With r2SCAN, we obtain for the (100) surface plane of Au3Ag5 (I-4m2) (film thickness 10.2 Å) a surface energy per unit area of 1.03 J m-2.
Calculations on a neutral vacant Pt site (Va_Pt) in Zr2PtPdAl2 (P-6m2) (simulation box of 36 atoms) with MS1 yield a DOS within ~0.4 eV of E_F of 0.587 states/eV per atom.
Calculations on CaCu3S3 (R-3) with HISS yield a DOS within ~0.4 eV of E_F of 0.445 states/eV per atom.
Calculations on Se incorporated on the O sublattice (Se_O) (site 8 of 9) in calcium metagermanate wollastonite (P-1) (1 in every 18 substituted) with HISS yield a computed widest DOS gap near the Fermi level E_F of 5.591 eV and a computed energy separation between the highest filled and lowest empty states of 5.591 eV.
Calculations on the (110) surface plane of Rh2ZnGe (P4/mmm) (film thickness 8.5 Å) with BEEF-vdW yield a WF of 4.93 eV.
Calculations on the (110) surface plane of Ag7Cu3 (P4mm) (film thickness 6.0 Å) with HSE06 yield a WF of 4.28 eV.
With PBEsol, we obtain for the (100) surface plane of Ba2CoB2O6 (C2/m) (film thickness 12.5 Å) (remark: not the ground state) a CBM depth below vacuum of 2.67 eV.
Calculations on the (110) surface plane of TiPd2Zn3 (P4mm) (film thickness 4.5 Å) with HSE06 yield a computed bandgap of 0.00 eV.